* adlayer of dmap on Al-terminated θ-CuAl2(001), 1.46 nm² cell, dmap: 1-dimethylamino-2-propoxide: rev-vdW-DF2 Φ(θ = 0.7 nm⁻²) 2.97 eV, mean Bader partial charge summed over each adsorbate, at 0.7 adsorbates per square nanometer -1.05 e, Φ(θ = 1.4 nm⁻²) 2.22 eV, mean Bader partial charge summed over each adsorbate, at 1.4 adsorbates per square nanometer -1.09 e, Φ(θ = 2.1 nm⁻²) 2.09 eV, mean Bader partial charge summed over each adsorbate, at 2.1 adsorbates per square nanometer -1.06 e
* an adlayer of CH3C on Mo(111), 1.2 nm² cell: rev-vdW-DF2 Φ(θ = 4.2 nm⁻²) 3.33 eV, mean Bader partial charge summed over each adsorbate, at 4.2 adsorbates per square nanometer -1.06 e, Φ(θ = 5.8 nm⁻²) 2.95 eV, mean Bader partial charge summed over each adsorbate, at 5.8 adsorbates per square nanometer -1.06 e, Φ(θ = 6.7 nm⁻²) 3.05 eV, mean Bader partial charge summed over each adsorbate, at 6.7 adsorbates per square nanometer -1.00 e
* TiN [Fm-3m, no. 225], free-standing 3.06 nm thick (111) film, 25 atomic planes, top and bottom surfaces terminated by titanium: DFT (r2SCAN) (remark: this method missed its lab check on elements' work functions; magnetic here, unlike the bulk, perhaps spuriously) work function 4.49 eV
* fully strained (unrelaxed in-plane) epitaxial Rh layer on Ti(0001), 3 atomic layers thick: r2SCAN+rVV10 (remark: the slab's magnetism may be an artefact) work function 4.64 eV, d_min between first-ML atoms and substrate Ti 2.54 Å, absolute Hirshfeld spin moment per atom of the top layer 1.49 μ_B, top-layer εd relative to EF -1.69 eV